Simulation summary

Formula	Case	Theory	Remark	E_seg relative to a substitutional site in bulk Cu (negative if bound) [eV]
Si-doped Σ9 (114)[1-10] symmetric tilt grain boundary of fcc Cu	Cu-site substitution at the site of greatest compression, GB area per solute 1.08 nm²	r2SCAN meta-GGA	this method missed its lab check	-0.12